CaMg2I6 (No. 162) / r²SCAN / modulus of rigidity (G) 12 GPa / Young's modulus E 32 GPa